Simulation summary

1. HfNbTa6C4 [Cm]: rev-vdW-DF2 (remark: doubtful: it includes the strain energy of another functional's geometry) energy relative to the composition-weighted average of NbTa3C2 and HfTa3C2 in their C2/m forms -6.656 meV per atom